Computed values

Calculations on Li2AcInO4 [#121] with r2SCAN + SOC yield a valence spin splitting of 0.00 meV and a conduction spin splitting of 0.00 meV.

With r2SCAN+rVV10, we obtain for LaSnTe3 [C2/m] a bulk over shear modulus of 3.57, a longitudinal sound speed of 2.81 km/s, a transverse sound speed of 1.27 km/s, a mean sound speed of 1.43 km/s, a Debye temperature of 129 K and a minimum lattice thermal conductivity of 0.27 W/(m K).